Calculated properties

Compound  System  Theory  Remark  Axial ⁹¹Zr hyperfine coupling b (A∥ = a + 2b) [MHz]
monoclinic ZrO2  H interstitial adjacent to a native O interstitial (H_{i}–O_{i}), charge 0, spin 1/2, about C1 symmetry, nucleus: Zr with 8 O at 2.06 to 2.36 Å, 4.26 Å from the atom with the most spin  DD-PBE0 on HSE06 geometries  this charge is never the stable one; the isotropic part lacks core polarization  -2.07